Calculated properties

Crystal	Symmetry	Functional	Computed E_g (direct) [eV]
Rb2PtC2	P-3m1	HSE	1.845
CsSr2F5	I4/mmm	HSE	7.923